Calculated properties

Within r2SCAN, an ordered alloy with yttrium at a site fraction x = 1/16 on the ruthenium sublattice of Ru in #194 (neutral Ru15Y cell of symmetry P-6m2) (remark: good to about 1 Å³) is found to have a volume change per Y atom relative to the pure host of 10.0 Å3.